At the r²SCAN molecular dynamics level, the recoil ejection of HF from the surface of initially bare Ge(100), with buckled dimers (p(2×2)), then modified (added HF: 6.3 per nm²) (kick along the outward normal to the group HF as a whole, which has no covalent bonds to the surface and whose F is outermost, 1.28 nm² cell at 0 K, one trajectory after a recoil of 1.415 eV) (remark: may be off, as the trajectory didn't conserve energy well) shows a gain in potential energy (at 14.8 fs) of 0.20 eV, a gain in potential energy (at 29.8 fs) of 0.41 eV, a gain in potential energy (at 47.8 fs) of 0.56 eV, a gain in potential energy (at 65.8 fs) of 0.61 eV, a gain in potential energy (at 86.8 fs) of 0.59 eV and a gain in potential energy (at 110.8 fs) of 0.63 eV. At the hybrid DFT (HSE06) level, interstitial H near the interface of amorphous Al2O3 on ZnO(11-20) (2.3 Å into the ZnO from interface 1, bonded to 1 O at charge +1, bonded to 2 Zn at charge -1) (remark: one site in one model; this method missed its lab check) shows an isotropic H-1 hyperfine coupling of the atom with the most spin (charge state 0) of 1138.3 MHz.